According to DFT (r2SCAN), Ni₃Co₃S₈ (R-3m, no. 166) (remark: metallic, and in good metals electrons carry most of the heat) has a bulk over shear modulus of 2.29, a longitudinal sound speed of 6.49 km/s, a transverse sound speed of 3.41 km/s, a mean sound speed of 3.82 km/s, a Debye temperature of 466 K and a minimum lattice thermal conductivity of 1.2 W/(m K).

At the r2SCAN+U+rVV10 level, C₁₂H₁₈Mn₃N₄O₁₈ (P-1, no. 2) shows a bulk over shear modulus of 2.11, a longitudinal sound speed of 5.11 km/s, a transverse sound speed of 2.76 km/s, a mean sound speed of 3.08 km/s, a Debye temperature of 438 K and a minimum lattice thermal conductivity of 1.4 W/(m K).

According to DFT (r2SCAN), BaLaMg₂ (P4/mmm, no. 123) (remark: metallic, and in good metals electrons carry most of the heat) has a bulk over shear modulus of 1.66, a longitudinal sound speed of 3.32 km/s, a transverse sound speed of 1.92 km/s, a mean sound speed of 2.13 km/s, a Debye temperature of 191 K and a minimum lattice thermal conductivity of 0.36 W/(m K).

At the DFT (r2SCAN) level, ScZrCo₂ (P4/mmm, no. 123) (remark: metallic, and in good metals electrons carry most of the heat) shows a bulk over shear modulus of 1.70, a longitudinal sound speed of 5.73 km/s, a transverse sound speed of 3.29 km/s, a mean sound speed of 3.66 km/s, a Debye temperature of 432 K and a minimum lattice thermal conductivity of 1.1 W/(m K).

According to DFT (r2SCAN), La₄FeOS₆ (Cm, no. 8) has a bulk over shear modulus of 2.95, a longitudinal sound speed of 4.50 km/s, a transverse sound speed of 2.18 km/s, a mean sound speed of 2.44 km/s, a Debye temperature of 257 K and a minimum lattice thermal conductivity of 0.61 W/(m K).

At the DFT (r2SCAN) level, EuPd (Cmcm) (remark: metallic, and in good metals electrons carry most of the heat) shows a bulk over shear modulus of 2.35, a longitudinal sound speed of 3.16 km/s, a transverse sound speed of 1.64 km/s, a mean sound speed of 1.84 km/s, a Debye temperature of 188 K and a minimum lattice thermal conductivity of 0.42 W/(m K).

According to DFT (r2SCAN), Ca₃Zn₄Ge₂ (C2/m, no. 12) (remark: metallic, and in good metals electrons carry most of the heat) has a bulk over shear modulus of 1.33, a longitudinal sound speed of 4.76 km/s, a transverse sound speed of 2.91 km/s, a mean sound speed of 3.22 km/s, a Debye temperature of 345 K and a minimum lattice thermal conductivity of 0.77 W/(m K).

At the DFT (r2SCAN) level, Y₄SnPS₂ (P2/m, no. 10) (remark: metallic, and in good metals electrons carry most of the heat) shows a bulk over shear modulus of 1.56, a longitudinal sound speed of 5.40 km/s, a transverse sound speed of 3.17 km/s, a mean sound speed of 3.52 km/s, a Debye temperature of 363 K and a minimum lattice thermal conductivity of 0.79 W/(m K).

According to DFT (r2SCAN), Y₃Si₆N₁₁ (P4bm, no. 100) has a bulk over shear modulus of 1.50, a longitudinal sound speed of 8.38 km/s, a transverse sound speed of 4.98 km/s, a mean sound speed of 5.52 km/s, a Debye temperature of 720 K and a minimum lattice thermal conductivity of 2.0 W/(m K).

According to r2SCAN+rVV10, C₃₂H₂₈N₄NiO₈ (P-1, no. 2) has a bulk over shear modulus of 2.17, a longitudinal sound speed of 4.28 km/s, a transverse sound speed of 2.29 km/s, a mean sound speed of 2.55 km/s, a Debye temperature of 356 K and a minimum lattice thermal conductivity of 1.1 W/(m K).

At the r2SCAN+rVV10 level, La₄Bi₂TeSe (P2/m, no. 10) (remark: metallic, and in good metals electrons carry most of the heat) shows a bulk over shear modulus of 1.84, a longitudinal sound speed of 3.74 km/s, a transverse sound speed of 2.10 km/s, a mean sound speed of 2.34 km/s, a Debye temperature of 216 K and a minimum lattice thermal conductivity of 0.42 W/(m K).

At the r2SCAN+U level, NaTl2MoF6 (Fm-3m) shows a bulk over shear modulus of 2.20, a longitudinal sound speed of 3.47 km/s, a transverse sound speed of 1.85 km/s, a mean sound speed of 2.06 km/s, a Debye temperature of 244 K and a minimum lattice thermal conductivity of 0.63 W/(m K).

At the DFT (r2SCAN) level, BaAg8Zn4 (I4/mmm) (remark: metallic, and in good metals electrons carry most of the heat) shows a bulk over shear modulus of 4.35, a longitudinal sound speed of 3.41 km/s, a transverse sound speed of 1.43 km/s, a mean sound speed of 1.62 km/s, a Debye temperature of 182 K and a minimum lattice thermal conductivity of 0.50 W/(m K).

According to r2SCAN+rVV10, Cu₂HgGeTe₂Se₂ (Fmm2, no. 42) has a bulk over shear modulus of 2.68, a longitudinal sound speed of 3.66 km/s, a transverse sound speed of 1.82 km/s, a mean sound speed of 2.05 km/s, a Debye temperature of 207 K and a minimum lattice thermal conductivity of 0.47 W/(m K).

At the DFT (r2SCAN) level, TaWCr₂ (Fm-3m, no. 225) (remark: metallic, and in good metals electrons carry most of the heat) shows a bulk over shear modulus of 2.45, a longitudinal sound speed of 5.46 km/s, a transverse sound speed of 2.81 km/s, a mean sound speed of 3.15 km/s, a Debye temperature of 388 K and a minimum lattice thermal conductivity of 1.1 W/(m K).

At the DFT (r2SCAN) level, TaPdPt4 (C2/m) (remark: metallic, and in good metals electrons carry most of the heat) shows a bulk over shear modulus of 2.78, a longitudinal sound speed of 4.47 km/s, a transverse sound speed of 2.21 km/s, a mean sound speed of 2.48 km/s, a Debye temperature of 296 K and a minimum lattice thermal conductivity of 0.80 W/(m K).